DFT results

HSE gives V<sub>6</sub>PtAl in #200 a calculated band gap of 0.00 eV.
HSE gives CaPb<sub>2</sub>Te<sub>3</sub> in #12 a calculated band gap of 1.78 eV.
r²SCAN predicts that YZr<sub>2</sub>Au<sub>4</sub>Zn in #166 has a crystallographic density D<sub>x</sub> of 11.62 g/cc, an average nearest-neighbor distance ⟨d<sub>NN</sub>⟩ of 2.793 Å, a lattice parameter a of 4.736 Å, a lattice parameter c of 24.82 Å and an average Au-site bond length (14 nearest neighbors) of 3.182 Å.
GGA-PBEsol predicts that ordered Sn<sub>0.25</sub>Ge<sub>0.75</sub>S<sub>0.5</sub>Te<sub>0.25</sub>Se<sub>0.25</sub> in #8 (pressurized to 0.5 GPa) has a mean atomic volume of 22.5 A^3/atom.